Calculated properties

ScAgP2O7 (C2, no. 5), neutral Cu interstitial defect (Cu_i), 33-atom cell by TM (remark: doubtful) => net μ_spin per cell 0.320 μB, maximum spin magnetic moment on a single atom 0.055 μB
MgZn3SeTe3 (Cm, no. 8), (010) face, 10.7 Å film by BEEF-vdW => ionization potential 5.6 eV
Ba6MoW3O18 (R3) by HSE06 => E_form -2.7 eV/atom
Hf2TiAl3 (P63/mmc), (10-10) surface, 9.2 Å film by PBEsol => WF 4.0 eV
BaY3Ru (P63/mmc, no. 194), (10-10) face, 6.7 Å film by PBEsol => DOS near EF (about ±0.2 eV) 1.438 states/eV per atom
CdCoOS (P4/nmm, no. 129), (100) face, 11.2 Å film by HISS (remark: doubtful: the run may have ended in a false, metastable or unconverged electronic or spin state) => magnetic moment 0.6 μB/atom
Ta2Nb2SeS11 (Pm, no. 6) by r2SCAN+D3(BJ) => median energy of optical excitations 2.952 eV, Ta4SeS11–Nb4SeS11 mixing energy (Pm endmembers as reference) -0.998 meV/atom
YSc4GaN6 (P2/m, no. 10), O substitutional on N (O_N) (site 4 of 4), 1 in 12 by r2SCAN => calculated largest eigenvalue gap in the neighborhood of the Fermi level 0.934 eV, calculated E_LUMO − E_HOMO 0.000 eV
SrRhGe3 (I4mm, no. 107), (100) face, 4.4 Å film by r2SCAN => mean NN distance 2.606 Å, height difference between the highest and lowest nuclei in the film 2.630 Å, minimum interatomic distance 2.436 Å
MgCdIn4O8 (R3m), neutral Mg-on-In antisite (6-fold site), 28-atom cell by PBEsol => calculated largest eigenvalue gap in the neighborhood of the Fermi level 0.574 eV, calculated E_LUMO − E_HOMO 0.000 eV
CdHg6SeTeS5 (Cm) by r2SCAN => Debye characteristic temperature from elastic data 155.6 K
Ti4Nb4Zn (I4/mmm, no. 139), (100) face, 18.7 Å film by r2SCAN+rVV10 => calculated bandgap energy 0.0 eV
Ta4Pd (Fmmm, no. 69), (001) face, 11.1 Å film by HSE06 => calculated bandgap energy 0.0 eV
Sc6FeSe2 (P-62m, no. 189), (10-10) face, 12.7 Å film by r2SCAN => WF 3.1 eV
Fe2Sc4Si3Ge (Cm, no. 8) by r2SCAN => DOS near EF (about ±0.4 eV) 0.608 states/eV per atom, FeSc2Si2–FeSc2Ge2 mixing energy (Immm endmembers as reference) 18.48 meV/atom
Sr2PdAuIn4 (Amm2), (010) surface, 6.8 Å film by MACE-MPA-0 (machine-learned potential) => surface energy per unit area 0.7 J m-2